compound & symmetry & case & method & result \\
\hline
tetragonal Ag2CoAl & #123 & at 4 gigapascals & DFT (PBEsol) & lowest Γ-point phonon frequency excluding acoustic modes (imaginary reported as negative) 100.5 cm⁻¹ \\
rhombohedral InGaN2 & #166 & - & DFT (PBEsol) & lowest Γ-point phonon frequency excluding acoustic modes (imaginary reported as negative) 127.1 cm⁻¹ \\
rhombohedral antimony tritelluride & #166 & (0001) in-plane biaxial strain of +3% & PBE+D3(BJ) & lowest Γ-point phonon frequency excluding acoustic modes (imaginary reported as negative) 51.90 cm⁻¹ \\
chalcopyrite zinc germanium diarsenide & - & - & CHGNet 0.3.0 (machine-learned potential) & lowest Γ-point phonon frequency excluding acoustic modes (imaginary reported as negative) 22.49 cm⁻¹ \\
orthorhombic MgCd3S4 & #38 & - & DFT (PBE) & lowest Γ-point phonon frequency excluding acoustic modes (imaginary reported as negative) 42.37 cm⁻¹; ⟨ε∞⟩ 5.504; n_avg (long-wavelength limit, mean over directions) 2.346 \\
wurtzite InP & P63mc & +0.8% uniaxial strain along [1-100] & GFN1-xTB (tight binding) & lowest Γ-point phonon frequency excluding acoustic modes (imaginary reported as negative) 46.32 cm⁻¹ \\
trigonal PbZnNCl & #156 & - & PBE+D3(BJ) & lowest Γ-point phonon frequency excluding acoustic modes (imaginary reported as negative) 39.02 cm⁻¹ \\
cubic SnOS & #198 & - & PET-MAD-S 1.6 (machine-learned potential) & lowest Γ-point phonon frequency excluding acoustic modes (imaginary reported as negative) 103.5 cm⁻¹ \\